Calculated properties

Pt3Ni2Au (P4/mmm) (at 5 GPa) was studied in EAM (force field) (remark: without LO-TO splitting), where its highest-frequency Γ mode without LO–TO splitting equals 243 cm⁻¹. Within DFT-r2SCAN, Mg3PBr3 (Pm-3m, cubic) (remark: without LO-TO splitting) is found to have a highest-frequency Γ mode without LO–TO splitting of 250 cm⁻¹. Within PET-OMat-S (machine-learned potential), SrAuAs (P63/mmc, hexagonal) (remark: without LO-TO splitting) is found to have a highest-frequency Γ mode without LO–TO splitting of 150 cm⁻¹. KMgAgTe2 (I-4m2, tetragonal) was studied in DFT-PBEsol (remark: without LO-TO splitting), where its highest-frequency Γ mode without LO–TO splitting equals 257 cm⁻¹. PbZnS2 (Pmn21, orthorhombic) was studied in DFT-HSE06 (remark: without LO-TO splitting), where its highest-frequency Γ mode without LO–TO splitting equals 330 cm⁻¹. CuTa2Sb3 (P-4m2, tetragonal) was studied in DFT-HSE06 (remark: without LO-TO splitting), where its highest-frequency Γ mode without LO–TO splitting equals 202 cm⁻¹. ordered Mg0.5Cd0.5S0.5Te0.5 (R3m, rhombohedral) was studied in DFT-PBEsol (remark: without LO-TO splitting), where its highest-frequency Γ mode without LO–TO splitting equals 275 cm⁻¹. Within MACE-MPA-0 (machine-learned potential), ordered HgSe0.75S0.25 (Amm2, orthorhombic) (uniaxially strained by -1.5% along [010]) (remark: without LO-TO splitting) is found to have a highest-frequency Γ mode without LO–TO splitting of 214 cm⁻¹.